crystal & space group & functional & remark & result \\
\hline
ordered Sn0.75Ge0.25S0.5Se1.5 & P3m1, no. 156 & LDA & doubtful: it includes the strain energy of another functional's geometry & formation energy -0.30 eV per atom \\
ZnY2ScN & P4/mmm, no. 123 & HSE & - & density of states within about 0.4 eV of the Fermi level 0.422 states/eV per atom; highest zone-centre vibration of the computed cell 507.3 cm⁻¹ \\